According to PET-OMAD-S (machine-learned potential), Ta₃MoS₆ (R3) has a c44 of 131.1 GPa, a polycrystalline Poisson's ratio ν (Hill average) of 0.268, a polycrystalline longitudinal elastic wave velocity vl of 5.588 km s⁻¹, a transverse acoustic velocity vT in polycrystalline form of 3.146 km s⁻¹ and a θD from elastic constants of 405.3 K.
At the rVV10 level, InB₂N₃ (Fmm2) (using the GaB₂N₃ cell parameters) shows a conduction-band effective mass of 0.55 m0.